Simulation summary

As measured, Ga (Cmce) has a cohesive energy of 66 kcal/mol (298 K). As measured, Ga (alpha (A11), Cmce) has a density of 5.91 g/cm³. Calculations on Ga [Cmcm] (no spin) with r²SCAN yield a density ρ of 6.39 g/cm³, an E_coh per atom of 2.76 eV atom⁻¹ and a total density of states (TDOS) at EF of 0.307 per eV per atom. Calculations on triclinic Sr3CoNbN4 [P-1] with r²SCAN yield an enthalpy of formation of -1.0 eV atom⁻¹. With optB86b-vdW, we obtain for rhombohedral MgZnScAlSe5 [R3m] a volume per atom of 24 A^3/atom. Calculations on monoclinic LiBa3RuNb4O15 [Cm] with r²SCAN yield an enthalpy of formation of -2.8 eV atom⁻¹. With r²SCAN, we obtain for TlAgCd6O8 [Fm-3m] a bulk modulus of 143 GPa. With r2SCAN+rVV10, we obtain for monoclinic Cr2Se2S [C2/c] a G of 50 GPa and an elastic modulus (E) of 121 GPa. Calculations on monoclinic FePb2Sb [C2/m] with r2SCAN+rVV10 (remark: the magnetic order is undecided) yield a max. atomic moment of 2.93 μB and a magnitude of the spin polarization at the Fermi level of 21 %. Calculations on cubic Y2MoN4 [Fd-3m] with r²SCAN yield a density ρ of 5.53 g/cm³, an E_hull (compound itself excluded from the hull) of 161 meV atom⁻¹ and an E_coh per atom of 5.91 eV atom⁻¹. With r²SCAN, we obtain for BaRhO3 [Pnma] (remark: the magnetic order is undecided) a max. atomic moment of 0.55 μB, a net magnetization of 0.00 T, a magnitude of the spin polarization at the Fermi level of 0.00 % and a FM stabilisation energy against the most favourable competing order of -1.7 meV per magnetic atom. Calculations on Lu2NiCrO6 [P21/c] with r2SCAN+U yield a density ρ of 8.73 g/cm³ and an E_hull (compound itself excluded from the hull) of 11 meV atom⁻¹. With r²SCAN, we obtain for triclinic PtSi2O6 [P-1] a density ρ of 5.06 g/cm³, an E_hull (compound itself excluded from the hull) of 99 meV atom⁻¹ and an E_coh per atom of 5.69 eV atom⁻¹. With r²SCAN, we obtain for orthorhombic CrIr [Pmma] an enthalpy of formation of -0.2 eV atom⁻¹. Calculations on hexagonal GaGe3N5 [P-6] with r²SCAN yield an enthalpy of formation of -0.1 eV atom⁻¹. Calculations on trigonal MgAl3O [P-3m1] with r²SCAN yield an enthalpy of formation of -1.1 eV atom⁻¹. Calculations on orthorhombic Mn3Pd2 [Immm] with r²SCAN yield a bulk modulus of 123 GPa. With r2SCAN+U+rVV10, we obtain for tetragonal CoSnNbO6 [P4_2nm] a volume per atom of 11 A^3/atom. With r²SCAN, we obtain for tetragonal Ca4SiO2 [I4/mmm] a volume per atom of 19 A^3/atom. Calculations on PdAl2O4 [C2/m] with r²SCAN yield a net spin moment of 0.0 μB/atom. With r²SCAN, we obtain for the (111) facet of cubic FeRhSb [F-43m] an E_surf of 1.3 J/m2. Calculations on Na3Ba3GaAs4 [P63mc] with r²SCAN yield a high-frequency dielectric constant ε∞ (r2SCAN) of 7.92. Calculations on tetragonal CaRuInGe2 [I4/mmm] with r²SCAN yield an enthalpy of formation of -0.4 eV atom⁻¹. Calculations on monoclinic InGaSb2 [C2/m] with r2SCAN+rVV10 yield a volume per atom of 32 A^3/atom. With r²SCAN, we obtain for orthorhombic Li3In2Se4F [Cmc2_1] a calculated minimum direct band gap of 1.81 eV. Calculations on Fe2SeS2 [R-3m] with r2SCAN+rVV10 yield a density ρ of 4.58 g/cm³, an E_hull (compound itself excluded from the hull) of 111 meV atom⁻¹ and an E_coh per atom of 4.13 eV atom⁻¹.